DFT results

Ca2Sb2O7 (Imma), interstitial H / derived from HSE06, and from the study of a defect (r2SCAN, against HSE06's band edges, with one trapped carrier's self-interaction removed), and from the study of a defect (r2SCAN, against HSE06's band edges) / formation energy of H⁺ at hydrogen's donor level 1.72 eV
Sr2BiVO6 (Cmc21), interstitial H / derived from HSE06, and from the study of a defect (r2SCAN, against HSE06's band edges) / formation energy of H⁺ at hydrogen's donor level 1.75 eV
O<sub>7</sub>SrTi<sub>3</sub> (P2<sub>1</sub>/m), H at an interstitial site / derived from HSE06, and from the study of a defect (r2SCAN, against HSE06's band edges, with one trapped carrier's self-interaction removed), and from the study of a defect (r2SCAN, against HSE06's band edges) / formation energy of H⁺ at hydrogen's donor level 1.53 eV
beta-Li<sub>3</sub>O<sub>4</sub>P, H at an interstitial site / derived from HSE06, and from the study of a defect (r2SCAN, against HSE06's band edges) / formation energy of H⁺ at hydrogen's donor level 3.28 eV
BaO<sub>7</sub>Si<sub>3</sub> (Ama2), H at an interstitial site / derived from HSE06, and from the study of a defect (r2SCAN, against HSE06's band edges) / formation energy of H⁺ at hydrogen's donor level 1.99 eV
α-Cs<sub>2</sub>MoO<sub>4</sub> (Pnma), H at an interstitial site / derived from HSE06, and from the study of a defect (r2SCAN, against HSE06's band edges) / formation energy of H⁺ at hydrogen's donor level 2.06 eV
normal spinel In<sub>2</sub>MgO<sub>4</sub>, H at an interstitial site / derived from HSE06, and from a hydrogen-like model (on r2SCAN's band mass), and from the study of a defect (r2SCAN, against HSE06's band edges) / formation energy of H⁺ at hydrogen's donor level 1.96 eV
rutile HfO<sub>2</sub>, H at an interstitial site / derived from HSE06, and from the study of a defect (r2SCAN, against HSE06's band edges) / formation energy of H⁺ at hydrogen's donor level 2.19 eV